DFT results

Formula & Space group & Theory & Result & experiment \\
\hline
CaAu6In2 & C2/m & r²SCAN & unscreened Drude plasma energy 5.44 eV; minimum Drude plasma frequency over polarization directions 5.06 eV; lowest plasmon energy 10.60 eV; plasmonic FOM (−Re ε/Im ε) at 633 nm 0.72; solar energy absorption of an opaque layer 28 %; visible light transmittance of a 10 nm film 22 % & - \\
La2Cu4Al5 & Fmmm & r²SCAN & mean Bader effective charge Q_B of La 1.43 e; mean Bader effective charge Q_B of Cu -1.58 e; mean Bader effective charge Q_B of Al 0.70 e & - \\
Ba4Pt3Ag & Pmm2 & r²SCAN & real part of the dielectric function at 633 nm 4.0; imaginary part of the dielectric function at 633 nm 12 & - \\
BaPdPtBi2 & P21/m & r2SCAN+rVV10 & volume per atom 26.0 Å^3/atom & - \\
tetragonal CsAuBr3 perovskite & I4/mmm & r2SCAN+rVV10 & rigidity modulus 8.8 GPa; elastic modulus 23.0 GPa; negative ratio of transverse to axial strain 0.30; mass density 5.70 g cm⁻³; bulk modulus of elasticity 19.4 GPa; universal anisotropy factor A_U 1.1 & - \\
Sm2Pd2Pb & P4/mbm & r²SCAN & mean Bader effective charge Q_B of Sm 1.52 e; mean Bader effective charge Q_B of Pd -1.18 e; mean Bader effective charge Q_B of Pb -0.69 e & - \\
CeAs & Fm-3m & r2SCAN+rVV10 & elastic constant C11 168 GPa; elastic constant C12 11.0 GPa; elastic constant C44 33.4 GPa & - \\
Zr9O2N4 & P-3c1 & r²SCAN & mean atoms-in-molecules (AIM) basin volume for Zr 16.3 Å3; mean atoms-in-molecules (AIM) basin volume for O 10.7 Å3; mean atoms-in-molecules (AIM) basin volume for N 12.0 Å3 & - \\
BaAu6Al & R-3m & r²SCAN & volume-normalized absorption cross section of a small nanosphere in water (400–700 nm) 21 μm²/μm³; volume-normalized absorption cross section of a small nanosphere in water (700–1350 nm) 5.7 μm²/μm³ & - \\
Sc6Ir5Zn & Immm & r²SCAN & PDOS(E_F) of scandium 3d orbitals per eV per atom of Sc 0.33; PDOS(E_F) of iridium 5d orbitals per eV per atom of Ir 0.18; PDOS(E_F) of zinc 3d orbitals per eV per atom of Zn 0.019 & - \\
inverse spinel NiFe2O4 & P4122 & r2SCAN+U shifted to the HSE06 gap & direct absorption onset at α = 1 μm⁻¹ 3.55 eV; calculated offset of the absorption onset above the band gap 0.54 eV; direct absorption onset at α = 10 μm⁻¹ 3.91 eV; coefficient of direct absorption for 589 nm light 0.00 per μm; theoretical maximum power conversion efficiency of a 0.5 μm thick solar cell from direct absorption 0.9 % & - \\
adamite-type Zn2(PO4)(OH) & - & r²SCAN & energy above the convex hull 7 meV per atom; cohesive energy 4.46 eV per atom; mass density 4.04 g cm⁻³ & Zn2(PO4)(OH) (tarbuttite, P-1): density 4.19 g/cm³ (single crystal, calculated from X-ray cell) \\
AgCrZrS4 & P2/m & r²SCAN & heat of formation -1.17 eV per atom & - \\
RbCuScSe3 & P21/m & r2SCAN+rVV10 & mean Bader effective charge Q_B of Rb 0.81 e; mean Bader effective charge Q_B of Cu 0.42 e; mean Bader effective charge Q_B of Sc 1.78 e; mean Bader effective charge Q_B of Se -1.00 e & - \\
EuCoOS & P63mc & r²SCAN & mean Bader effective charge Q_B of Eu 1.68 e; mean Bader effective charge Q_B of Co 0.88 e; mean Bader effective charge Q_B of O -1.34 e; mean Bader effective charge Q_B of S -1.21 e & - \\
CdBeTe2 & Cm & r2SCAN+rVV10 & compression modulus 50 GPa & - \\